An In atom (bonded to 5 O at 2.08 to 2.19 Å) in In-Zn-O in the amorphous phase (In:Zn at. ratio 2:1) (defect-free quenched configuration #5) was studied in LAK on r2SCAN geometries (remark: such values missed their lab check, which had only other elements; a learned potential made the glass; the sign means little, as η is near 1), where its quadrupole coupling C_Q of ¹¹⁵In equals -154 MHz.

Within HSE06 on r2SCAN geometries, an In atom (bonded to 7 O; to 6 O without the defect; 3.98 Å from the defect) at interstitial H (charge -1; as H on metal; nearest metals In at 1.8 Å, Ga at 2.5 Å, Ga at 2.8 Å, Ga at 2.9 Å and Ga at 3.0 Å) in In-Ga-O in the amorphous phase (In:Ga at. ratio 2:1) (remark: such values missed their lab check, which had only other elements; a learned potential made the glass; usually not the lowest form at this charge; includes a lasting rearrangement of the glass) is found to have a quadrupole coupling C_Q of ¹¹⁵In of 236 MHz.

Within r2SCAN with semicore states, an In atom (bonded to 6 O at 2.11 to 2.38 Å) in In-Zn-O in the amorphous phase (In:Zn at. ratio 5:1) (defect-free quenched configuration #5) (remark: such values missed their lab check, which had only other elements; a learned potential made the glass) is found to have a quadrupole coupling C_Q of ¹¹⁵In of 177 MHz.

An In atom (bonded to 6 O at 2.11 to 2.52 Å) in amorphous 3:2:1 indium-gallium-zinc oxide (defect-free quenched configuration #3) was studied in LAK on r2SCAN geometries (remark: such values missed their lab check, which had only other elements; a learned potential made the glass), where its quadrupole coupling C_Q of ¹¹⁵In equals 194 MHz.